OsRuP4 (P2/m); SevenNet-0 (machine-learned potential); bulk modulus 171 GPa